[MS-PBEl] PtPd₇Co [Imm2], alternating spin-up and spin-down (110) planes: density of states within about 0.4 eV of the Fermi energy = 1.145 states/eV per atom, maximum spin magnetic moment on a single atom = 2.369 μ_B
[PBEsol] In₃AlScYTe₆ [C2], C2 site ordering, fraction of unlike pairs = 47%: E_form = -0.6 eV atom⁻¹
[r2SCAN] RhAsS [Pmn21], on the lattice of CoAsS: optical absorption threshold at 10 per micron = 1.731 eV, 589 nm reflectivity = 43.50 %, refractive index at a wavelength of 589 nm = 4.643, k (589 nm) = 1.012, refractive index at a wavelength of 193 nm = 2.139, k (193 nm) = 2.301
[r2SCAN] Ba2HfFeO6 [Fm-3m] (remark: doubtful): E_form = -2.9 eV atom⁻¹
[r2SCAN] stannite CdCu₂GeSe₄, (100) biaxial strain, ε∥ = -4.5%, ε⊥ = 0: ΔE vs. the undeformed cell = 45.55 meV atom⁻¹, half-trace of the in-plane stress tensor (compression negative) = -7.575 GPa
[SevenNet-l3i5 (machine-learned potential)] Al₄CuPtEu₂ [Amm2]: GH = 22.79 GPa, Young's modulus E in the Hill approximation = 60.37 GPa, ν (Hill average) = 0.325, longitudinal sound velocity vl (polycrystalline) = 3.610 km s⁻¹, transverse wave speed cT in a polycrystalline solid = 1.839 km s⁻¹, elastic Debye temperature θD = 223.6 K
[PET-OMat-S (machine-learned potential)] Ga₃LaMg₄ [P4/mmm]: average volume per atom = 23 A^3/atom
[r2SCAN] Cd₄SnSe₄Te [R3m], under biaxial strain of +0.8% in the (0001) plane: average volume per atom = 25 A^3/atom
[PET-OMAD-S (machine-learned potential)] ScYTe₄ [C2/c]: E_form = -1.1 eV atom⁻¹
[PBEsol] AuCuCe₂O₂S₂ [P2₁/m]: E_form = -1.9 eV atom⁻¹
[PBEsol] TiNb₂Ba₃O₉ [P3̄m1]: density of states within about 0.4 eV of the Fermi energy = 0.229 states/eV per atom
[PBEsol] Ir12Co2Ni [I4/m], +1.6% biaxial strain in the (001) plane: average volume per atom = 14 A^3/atom
[PBE0] Au₂Li₂SeS [C2/m], under biaxial strain of -0.5% in the (010) plane: theoretical bandgap = 2.5 eV
[SCAN+rVV10] WNi [Pm3̄m], in the NiMn lattice: magnetization M = 0.0 Bohr magnetons per atom
[r2SCAN] GaW₄Te₄Se₄ [F4̄3m]: density of states within about 0.4 eV of the Fermi energy = 0.608 states/eV per atom
[PBEsol] Al₃PtRu₂ [P4/mmm]: C33 = 357.3 GPa, C44 = 110.9 GPa, ν (Hill average) = 0.296, longitudinal sound velocity vl (polycrystalline) = 5.967 km s⁻¹, transverse wave speed cT in a polycrystalline solid = 3.213 km s⁻¹, elastic Debye temperature θD = 448.1 K
[PBEsol] NbGdO₄ [I4₁/a], under biaxial strain of -1.2% in the (001) plane: average volume per atom = 12 A^3/atom
[PBEsol] beta-CrPO4 [Cmcm], no spin: energy relative to the FM-initialized state = 1344 meV per Cr atom
[rVV10] C₁₈H₁₂Br₄ [P1̄], pressure: 6 GPa (remark: without LO-TO splitting): highest-frequency Γ mode without LO–TO splitting = 3173 1/cm
[r2SCAN+rVV10] Sn₂NbS₆ [P3̄1m]: average volume per atom = 23 A^3/atom
[HSE06+D3] AlGaInTe₃ [Cm], under biaxial strain of +1.6% in the (001) plane: average volume per atom = 34 A^3/atom
[PBEsol] Ni₃PtFe₂Mn₂ [C2/m]: average volume per atom = 12 A^3/atom
[MN15-L] Co₄MnTi [F4̄3m], under biaxial strain of +3% in the (001) plane (remark: doubtful): density of states within about 0.2 eV of the Fermi energy = 0.978 states/eV per atom, degree of spin polarisation around EF = -56.17 %, maximum spin magnetic moment on a single atom = 4.066 μ_B
[r2SCAN] Cu₁₂AgNiGe₂ [Imm2], under biaxial strain of -3.6% in the (001) plane: a-axis lattice constant = 4.987 Å, b-axis lattice constant = 8.137 Å, c-axis length = 9.313 Å, crystal density = 9.441 g/cm3, average nearest-neighbor distance = 2.464 Å, shortest Cu nearest-neighbour distance = 2.433 Å
[DD-PBE0] Sc₂GeO₄ [Fd3̄m], pressure: 16 GPa: theoretical bandgap = 2.7 eV
[B1WC] CoRb₃H₆ [Fm3̄m]: theoretical minimum direct band gap = 3.982 eV
[OFR2] VGaO₄ [C2/m], in the GaNbO₄ lattice: theoretical minimum direct band gap = 2.240 eV
[LDA] Ni₅Ir [P6̄2m], (0001) biaxial strain, ε∥ = +1.5%, ε⊥ = 0: theoretical bandgap = 0.0 eV
[MS-PBEl] GaFe₃Mg₂ [R3̄m]: density of states within about 0.2 eV of the Fermi energy = 0.771 states/eV per atom, degree of spin polarisation around EF = -51.01 %, maximum spin magnetic moment on a single atom = 2.401 μ_B
[rVV10] Sc₂Se₂Te [R3m]: average volume per atom = 26 A^3/atom
[PBEsol] Fe4Pd4Pt5 [I4/m], on the lattice of Fe4Pd4Ni5: density of states within about 0.4 eV of the Fermi energy = 0.859 states/eV per atom, degree of spin polarisation around EF = -15.54 %, maximum spin magnetic moment on a single atom = 2.801 μ_B
[SCAN] Mn4GaC2As [P-6m2]: density of states within about 0.2 eV of the Fermi energy = 0.450 states/eV per atom, degree of spin polarisation around EF = -25.83 %, maximum spin magnetic moment on a single atom = 2.476 μ_B